Simulation summary

Si(100) (2×1) reconstructed surface with every dimer atom capped by one Cl, reaction HfCl4 → HfCl3* + Cl* (opening one of the surface's Si-Si bonds), 1.18 nm² slab cell, gas phase at 10 Pa by transition-state theory on optB88-vdW//r2SCAN+rVV10 (remark: r2SCAN+rVV10 missed its lab check on sticking probabilities; a higher saddle may lie on the way; a lower path may exist; the product can fall back, so it assumes a further step that takes 1 s; the saddle covers only part of the step; with estimated vibrations) => log10 of the net rate per site in s⁻¹, ignoring competing reactions (150 °C) -33.3, log10 of the net rate per site in s⁻¹, ignoring competing reactions (250 °C) -29.3, log10 of the net rate per site in s⁻¹, ignoring competing reactions (350 °C) -26.5, log10 of the net rate per site in s⁻¹, ignoring competing reactions (450 °C) -24.5
amorphous Si3N4 with 4.3 NH2 and 4.3 NH per nm², reaction RuCpEt(CO)2 → RuC9H10O2* (in which the surface's Si-N bond parts; RuCpEt(CO)2 = dicarbonyl(cyclopentadienyl)(ethyl)ruthenium) at a full inhibitor layer of acetic acid (bound by AcOH + NH2* → C2H3O2* + NH3; 4.3 per nm²), 1.16 nm² cell, gas at 10 Pa by transition-state theory on HSE06-D3(BJ)//r2SCAN+rVV10 (remark: not checked against measurements; its edge-sharing tetrahedra may be unusually reactive; one patch of a glass that a learned potential made; the product can fall back, so it assumes a further step that takes 1 s; the slab has a lower form; with estimated vibrations) => log10 of the net rate per site in s⁻¹, ignoring competing reactions (150 °C) -15.1, log10 of the net rate per site in s⁻¹, ignoring competing reactions (250 °C) -13.0, log10 of the net rate per site in s⁻¹, ignoring competing reactions (350 °C) -12.3
amorphous SiO2 surface with an OH density of 4.1 nm⁻², reaction O-H* + MoO2Cl2 → O-MoO2Cl* + HCl at a full inhibitor layer of tris(dimethylamino)(methyl)silane (bound by SiMe(NMe2)3 + H* → SiC5H15N2* + C2H7N; 1.4 per nm²), 1.45 nm² slab cell, gas phase at 10 Pa by transition-state theory on r2SCAN+rVV10 (remark: not checked against measurements; one patch of a glass that a learned potential made; the slab has a lower form; with estimated vibrations) => log10 of the net rate per site in s⁻¹, ignoring competing reactions (250 °C) -1.2, log10 of the net rate per site in s⁻¹, ignoring competing reactions (400 °C) -1.3, log10 of the net rate per site in s⁻¹, ignoring competing reactions (550 °C) -1.3
bare W(110) surface, reaction Ru(tmm)(CO)3 → C7H5O3Ru* + H* (by C-H scission; Ru(tmm)(CO)3 = tricarbonyl(trimethylenemethane)ruthenium) at a full inhibitor layer of trimethoxy(propyl)silane (bound by Si(nPr)(OMe)3 → SiC5H13O2* + CH2O* + ½ H2; 2.0 per nm²), 1.48 nm² slab cell, gas phase at 10 Pa by transition-state theory on r2SCAN+rVV10 (remark: not checked against measurements; an unconfirmed saddle; assumes that the H is carried off; the inhibitors move aside, over an unknown barrier; with estimated vibrations) => log10 of the net rate per site in s⁻¹, ignoring competing reactions (150 °C) -16.2, log10 of the net rate per site in s⁻¹, ignoring competing reactions (250 °C) -13.8, log10 of the net rate per site in s⁻¹, ignoring competing reactions (350 °C) -12.0
amorphous Al2O3 surface with an OH density of 7.2 nm⁻², reaction O-H* + MoCl5 → O-MoCl4* + HCl at a full inhibitor layer of butylphosphonic acid (bound by BuPO3H2 + OH* → PC4H10O3* + H2O; 5.4 per nm²), 1.11 nm² slab cell, gas phase at 10 Pa by transition-state theory on r2SCAN+rVV10 (remark: not checked against measurements; from a constrained structure, not a true saddle; one patch of a glass that a learned potential made; the final products' energy is unknown; the reference layer relaxed to a lower form; the slab has a lower form; with estimated vibrations) => log10 of the net rate per site in s⁻¹, ignoring competing reactions (250 °C) -88.9, log10 of the net rate per site in s⁻¹, ignoring competing reactions (400 °C) -69.6, log10 of the net rate per site in s⁻¹, ignoring competing reactions (550 °C) -57.4
bare Cu(111) surface, reaction RuO4 → RuO3* + O* at a full inhibitor layer of methanesulfonic acid (bound by MeSO3H → CH3SO3* + ½ H2; 5.4 per nm²), less one molecule per cell,, 1.48 nm² slab cell, gas phase at 10 Pa by transition-state theory on rev-vdW-DF2//r2SCAN+rVV10 (remark: not checked against measurements; the inhibitors move aside, over an unknown barrier; the product can fall back, so it assumes a further step that takes 1 s; the reference layer relaxed to a lower form; with estimated vibrations) => log10 of the net rate per site in s⁻¹, ignoring competing reactions (150 °C) -11.3, log10 of the net rate per site in s⁻¹, ignoring competing reactions (250 °C) -10.1, log10 of the net rate per site in s⁻¹, ignoring competing reactions (350 °C) -10.4
bare Ru(0001) surface, reaction Hf(NMe2)4 → C8H23HfN4* + H* (by C-H scission; Hf(NMe2)4 = tetrakis(dimethylamido)hafnium) at a full inhibitor layer of acetic acid (bound by AcOH → C2H3O2* + ½ H2; 7.6 per nm²), less one molecule per cell,, 1.57 nm² slab cell, gas phase at 10 Pa by transition-state theory on rev-vdW-DF2//r2SCAN+rVV10 (remark: not checked against measurements; a product has no bond to the surface, and might desorb; an unconfirmed saddle; assumes that the H is carried off; with estimated vibrations) => log10 of the net rate per site in s⁻¹, ignoring competing reactions (150 °C) -13.2, log10 of the net rate per site in s⁻¹, ignoring competing reactions (250 °C) -12.0, log10 of the net rate per site in s⁻¹, ignoring competing reactions (350 °C) -11.1
amorphous HfO2 surface with an OH density of 6.7 nm⁻², reaction MeSO3H → O3SMe* + H* (by O-H scission; MeSO3H = methanesulfonic acid), 1.19 nm² slab cell, gas phase at 10 Pa by transition-state theory on ωB97M-V//r2SCAN+rVV10 (remark: r2SCAN+rVV10 missed its lab check on sticking probabilities; no saddle was found; one patch of a glass that a learned potential made; the product can fall back, so it assumes a further step that takes 1 s) => log10 of the net rate per site in s⁻¹, ignoring competing reactions (150 °C) 4.4, log10 of the net rate per site in s⁻¹, ignoring competing reactions (250 °C) 4.4, log10 of the net rate per site in s⁻¹, ignoring competing reactions (350 °C) 2.8, log10 of the net rate per site in s⁻¹, ignoring competing reactions (450 °C) 0.5
bare (100) face of TiN, reaction Ru(PhEt)(Et-chd) → Ru(PhEt)* + Et-chd* (Ru(PhEt)(Et-chd) = (1-ethyl-1,4-cyclohexadiene)(ethylbenzene)ruthenium) at a full inhibitor layer of acetic acid (bound by AcOH → C2H3O2* + ½ H2; 5.6 per nm²), less one molecule per cell,, 1.78 nm² slab cell, gas phase at 10 Pa by transition-state theory on r2SCAN+rVV10 (remark: not checked against measurements; a by-product's leaving isn't counted; a spectator ligand has slipped on or left its metal; from a constrained structure, not a true saddle; with estimated vibrations) => log10 of the net rate per site in s⁻¹, ignoring competing reactions (150 °C) -26.3, log10 of the net rate per site in s⁻¹, ignoring competing reactions (250 °C) -21.5, log10 of the net rate per site in s⁻¹, ignoring competing reactions (350 °C) -18.2
bare Mo(110) surface, reaction MoO2Cl2 → MoO2Cl* + Cl* at a full inhibitor layer of methanethiol (bound by MeSH → CH3S* + ½ H2; 7.8 per nm²), less one molecule per cell,, 1.54 nm² slab cell, gas phase at 10 Pa by transition-state theory on r2SCAN+rVV10 (remark: not checked against measurements; a product has no bond to the surface, and might desorb; its electronic state is in doubt; the product can fall back, so it assumes a further step that takes 1 s; with estimated vibrations) => log10 of the net rate per site in s⁻¹, ignoring competing reactions (250 °C) -17.8, log10 of the net rate per site in s⁻¹, ignoring competing reactions (400 °C) -13.9, log10 of the net rate per site in s⁻¹, ignoring competing reactions (550 °C) -11.4
native oxide of molybdenum, modeled as amorphous MoO3 with 4.1 OH per nm², reaction [C6H6N]* + HfCl4 → Cl* + [C6H6N]HfCl3 at a full inhibitor layer of aniline (bound by aniline + OH* → C6H6N* + H2O; 2.7 per nm²), less one molecule per cell,, 1.46 nm² slab cell, gas phase at 10 Pa by transition-state theory on rev-vdW-DF2//r2SCAN+rVV10 (remark: not checked against measurements; a structure isn't fully relaxed; no saddle was found; one patch of a glass that a learned potential made; the products lie above the transition state; with estimated vibrations) => log10 of the net rate per site in s⁻¹, ignoring competing reactions (150 °C) -6.2, log10 of the net rate per site in s⁻¹, ignoring competing reactions (250 °C) -3.7, log10 of the net rate per site in s⁻¹, ignoring competing reactions (350 °C) -2.3
native copper oxide modeled as Cu2O(100) with 5.6 bridging OH nm⁻², reaction C5H7O2* + H2O → Hacac + OH* at a full inhibitor layer of acetylacetone (enol) (bound by Hacac + OH* → C5H7O2* + H2O; 2.8 per nm²), 1.43 nm² slab cell, gas phase at 10 Pa by transition-state theory on rev-vdW-DF2//r2SCAN+rVV10 (remark: r2SCAN+rVV10 missed its lab check on layers' densities and losses; a higher saddle may lie on the way; the saddle covers only part of the step; the top comes before the co-reactant splits) => log10 of the net rate per site in s⁻¹, ignoring competing reactions (150 °C) -5.4, log10 of the net rate per site in s⁻¹, ignoring competing reactions (250 °C) -4.3, log10 of the net rate per site in s⁻¹, ignoring competing reactions (350 °C) -3.4, log10 of the net rate per site in s⁻¹, ignoring competing reactions (450 °C) -2.9
amorphous TiO2 surface with an OH density of 4.1 nm⁻², reaction O-H* + HfCl4 → O-HfCl3* + HCl at a full inhibitor layer of bis(dimethylamino)dimethylsilane (bound by SiMe2(NMe2)2 + H* → SiC4H12N* + C2H7N; 2.0 per nm²), 1.46 nm² slab cell, gas phase at 10 Pa by transition-state theory on r2SCAN+rVV10 (remark: not checked against measurements; from a constrained structure, not a true saddle; one patch of a glass that a learned potential made; the products lie above the transition state; the separated products may be too high; with estimated vibrations) => log10 of the net rate per site in s⁻¹, ignoring competing reactions (150 °C) 3.1, log10 of the net rate per site in s⁻¹, ignoring competing reactions (250 °C) 3.8, log10 of the net rate per site in s⁻¹, ignoring competing reactions (350 °C) 3.6